{"compound": "CuGeO₃ (100) surface", "space_group": "P2₁/m", "method": "r²SCAN+U+rVV10", "specific surface energy [J m⁻²]": 0.29}
{"compound": "Ti₂W₁₁Al", "space_group": "Cmmm", "system": "no spin", "method": "DFT-r2SCAN", "density [g/cm³]": 16.14, "cohesive energy E_c [eV per atom]": 7.21, "density of states at the Fermi level [per eV per atom]": 0.644}
{"compound": "Cr₂Si (332) surface", "space_group": "I4/mcm", "method": "DFT-r2SCAN", "work function φ [eV]": 4.42}
{"compound": "GeO(SO₄)", "space_group": "C2/c", "method": "evGW0 from r²SCAN", "evGW0 direct band gap [eV]": 7.23}
{"compound": "RbCu₂Ga₃O₆", "space_group": "R-3m", "method": "DFT-r2SCAN", "mean atomic volume [Å^3/atom]": 11.6}
{"compound": "V3Ni10Zn", "space_group": "C2/m", "method": "DFT-r2SCAN", "mean atomic volume [Å^3/atom]": 11.0}
{"compound": "Sr₂Ni₂SiP", "space_group": "Cmc2₁", "method": "DFT-r2SCAN", "magnetization M [Bohr magnetons per atom]": 0.00}
{"compound": "Gd2SiO5", "space_group": "P21/c", "method": "r²SCAN+U, at the ground state's structure", "estimated depth of the Ce³⁺ 5d level below the conduction band edge [eV]": 0.59}
{"compound": "Mo₆ZnGa₃N₂", "space_group": "R32", "system": "V_N⁰", "method": "DFT-r2SCAN", "total magnetic moment change ΔM upon vacancy formation [Bohr magnetons]": 0.00}
{"compound": "WPN", "space_group": "Pnma", "method": "DFT-HSE06", "formation energy from the elements [eV per atom]": -0.36}
{"compound": "Cu₃Sb", "space_group": "P2₁/c", "method": "DFT-PBEsol", "magnetization M [Bohr magnetons per atom]": 0.00}
{"compound": "La₂OsSe", "space_group": "R-3m", "method": "DFT-r2SCAN", "magnetization M [Bohr magnetons per atom]": 0.00}
{"compound": "CsNaLiAlO₃", "space_group": "Ama2", "method": "DFT-r2SCAN", "magnetization M [Bohr magnetons per atom]": 0.00}
{"compound": "WNi₆Sn (0001) surface", "space_group": "P-3m1", "system": "slab: large", "method": "RPBE", "hydrogen adsorption energy calculated with the RPBE functional [eV]": -0.34, "chlorine adsorption energy calculated with the RPBE functional [eV]": -0.60, "RPBE adsorption energy difference E_ads(H) − E_ads(Cl) [eV]": 0.25}
{"compound": "LaY₂In₃O₉ (11-20) surface", "space_group": "P6₃cm", "method": "DFT-r2SCAN", "remark": "on (11−20), O next to In, H to O", "DFT-r2SCAN energy of side-by-side H₂O dissociation products [eV]": -1.67}
{"compound": "Ti₅O", "space_group": "C2/c", "method": "DFT-r2SCAN", "magnetization M [Bohr magnetons per atom]": 0.00}